Q: What does r²SCAN give for monoclinic La3Y3Ir2 (P21/m, No. 11)?
A: The E_form is -0.55 eV atom⁻¹.

Task: estimate the r²SCAN result for cubic LiPdZn2 (Fm-3m, No. 225).
Answer: mean atomic volume 13.7 A^3/atom

Task: estimate the r²SCAN result for monoclinic Sn2GeS4 (Cc, No. 9).
Answer: hole effective mass in the heaviest direction 34.63 m₀, valence-band DOS effective mass 2.09 m₀, splitting between the top two valence bands at the VBM 1.22 eV, minimum splitting between the top two valence bands near the VBM 0.58 eV and average in-plane mh* 0.81 m₀

Task: estimate the r²SCAN result for YPt2Pb (P63/mmc).
Answer: mean atomic volume 21.1 A^3/atom

Task: estimate the r²SCAN result for hexagonal ScMgPd (P-62m, No. 189).
Answer: ω_log (r2SCAN) 9.3 meV, London magnetic penetration depth of the defect-free crystal from r2SCAN 79 nm, intrinsic coherence length ξ0 from r²SCAN 112 nm, relative spread of the superconducting gap Δk across the Fermi surface in r2SCAN 31 % and λ⟨ω²⟩ (r2SCAN) 135 meV²

Task: estimate the anisotropic Eliashberg theory in PBEsol result for tetragonal Y2Pt2Tl (P4/mbm, No. 127).
Answer: Tc obtained by solving the anisotropic Eliashberg equations 1.1 K

Q: What does PBE give for MgOsGa2 (P42/mnm)?
A: The magnetization M is 0.00 μB/atom.

Task: estimate the a learned potential, quasi-harmonic to first order, on a structure that the potential relaxed and DFT didn't result for orthorhombic TiCoB3 (Cmcm, No. 63).
Answer: MLIP-predicted CLTE at T = 300 K, averaged over the three axes 6.0 ppm/°C, mean αL (ML potential, 300–1000 K) 8.0 ppm/°C, thermodynamic Grüneisen parameter at 300 K computed with a machine-learned interatomic potential 1.46, thermal pressure coefficient at 300 K from a machine-learning potential 4.68 MPa/K, axial thermal expansivity along a at T = 300 K using a machine-learned force field 7.4 ppm/°C and linear thermal expansion coefficient along the b axis at 300 K from a machine-learned potential 5.8 ppm/°C